Computed values

| crystal | space group | method | remark | formation energy [eV per atom] |
|---|---|---|---|---|
| Ba2Y2AgAuTe6 | Amm2 | SCAN | doubtful: it includes the strain energy of another functional's geometry | -1.43 |